Computed values

hexagonal Co-Pt-Ni compound Co3PtNi3 (P63/m) / DFT-HSE06 (remark: doubtful: it includes the strain energy of another functional's geometry) / formation energy -0.16 eV/atom
tetragonal ordered CaIn0.5Ga0.5N (P4mm), Sn incorporated on the Ga sublattice (Sn_Ga), on 1 of 4 sublattice sites / MACE-MPA-0 (machine-learned potential) / energy of substitution 0.48 eV